Simulation summary

r2SCAN+rVV10 gives monolayer SnSe in the SnS structure (at +4% biaxial strain, uniform polarization reversal at fixed lattice, s is the path length over all atoms) (remark: not checked against measurements) a total energy at path coordinate s = 0.2 Å referenced to the starting point of 40.0 meV per 4-atom cell, a total energy at path coordinate s = 0.4 Å referenced to the starting point of 97.4 meV per 4-atom cell, a total energy at path coordinate s = 0.62 Å referenced to the starting point of 122.7 meV per 4-atom cell, a total energy at path coordinate s = 0.78 Å referenced to the starting point of 109.2 meV per 4-atom cell and a total energy at path coordinate s = 0.97 Å referenced to the starting point of 91.8 meV per 4-atom cell.